PBEsol gives a (11-20) film of CaSi2 (around 8 angstroms thick, outermost calcium swapped out for strontium) a calculated band gap of 0.00 eV.
PBEsol gives the (010) surface of Hf3C2N [Immm] (9.1 Å film) a calculated band gap of 0.00 eV.
r2SCAN+rVV10 gives a neutral missing silicon atom (site 2 of 4) in CSi4 [C2/m] (periodic cell with 30 atoms) a density of states within about 0.4 eV of the Fermi energy of 0.098 states/eV per atom.
PBE predicts that L10 NiFe(101) (6.1 Å thick layer) has a calculated band gap of 0.00 eV.
PBE+D3(BJ) gives a sheet of WMoS2Se2 [Cm] (2 layers) (remark: doubtful) an IP of 5.09 eV.
LDA predicts that a sheet of CdCl2 [R-3m] (1-layer) has an IP of 8.10 eV.
PBEsol predicts that an indium-on-silicon substitution (site 1 of 9) in GeSi9 [Cm] (substituted fraction x = 1/27) has a calculated E_gap (HOMO-LUMO) of 0.000 eV.
HSE06@PBE gives the (100) surface of monoclinic InGaO3 [C2/m] (12.9 Å film) (remark: doubtful: differences from other cells or methods may come from unequal k-meshes, smearings or other settings) a calculated minimum direct energy gap of 3.191 eV. Measurements on bulk InGaO3 (β-Ga2O3 type, C2/m) find a band gap of 3.3 eV (approximate).
PBE gives an aluminum-on-manganese substitution in CdMnO2 [R-3m] (substituted fraction x = 1/7) (remark: not the ground state) a density of states within about 0.4 eV of the Fermi energy of 0.087 states/eV per atom, a spin polarization near EF of -7.11 %, a net spin magnetisation per cell of 29.97 Bohr magnetons and a maximum atom-resolved spin moment of 4.420 Bohr magnetons.
PBE+D3(BJ) predicts that BiSeCl [Pnma] has a calculated band gap of 1.63 eV.
PBEsol predicts that SrCaRu2O6 [Amm2] has a unit-cell parameter a of 7.308 Å, a b of 3.177 Å and a c-axis lattice parameter of 9.795 Å.
HSE06@PBE predicts that α-Ga2O3(0001) (6.8 Å thick layer) has an IP of 8.41 eV.
PBEsol gives AuSb2 [Pa-3] a density of states within about 0.4 eV of the Fermi energy of 0.408 states/eV per atom.
LDA gives a neutral Al vacancy (site 2 of 3) in InGa2Al3N6 [Cm] (36-atom cell, from the pure elements) (remark: doubtful: it includes the strain energy of another functional's geometry) a ΔEf of 9.61 eV.
PBEsol predicts that NaTaO3(11-20) [R3c] (5.5 Å thick layer) has a calculated band gap of 3.86 eV. Experimentally, bulk NaTaO3 (perovskite) has a band gap of 4.0 eV (approximate value).
PBEsol predicts that a neutral missing oxygen atom (site 1 of 5) in LaP3O9 [C2221] (26-site supercell, all Δμ = 0 relative to the elemental phases) has a ΔEf of 4.06 eV.